Task: estimate the LAK ΔSCF on r²SCAN geometries result for an O atom (neighbours Ga at 1.86 Å (which has 4 O), Zn at 1.99 Å (4 O), In at 2.14 Å (6 O); 2.71 Å from the defect) at an O vacancy (charge 0; the missing O was bonded to 3 In and 1 Zn; nearest metals In at 1.5 Å, In at 2.0 Å, In at 2.4 Å, Zn at 2.5 Å and Zn at 3.1 Å) in InGaZnO₄ (amorphous) (remark: not checked against measurements; a learned potential made the glass).
Answer: XPS chemical shift ΔE_b of the O 1s level relative to its mean in the defect-free film 0.10 eV